At the r2SCAN+SOC level, the (10-10) face of BaIrRh₂In₄ (space group R-3m) (5.2 Å thick layer) shows a calculated electronic band gap of 0.0 eV.
According to PET-OMat-S (machine-learned potential), the neutral Hf(Ru) defect in HfRuFeGa (space group F-43m) (32-atom supercell, elemental reference states) has a formation energy of 1.1 eV.